[DFT-PBEsol] orthorhombic platinum nickel silicide (PtNiSi2) in #26, (010)-oriented surface, film thickness 11.6 Å: mean distance to the nearest neighbour = 2.312 Å, distance between the film's outermost nuclei = 10.26 Å, shortest distance between two atoms = 2.260 Å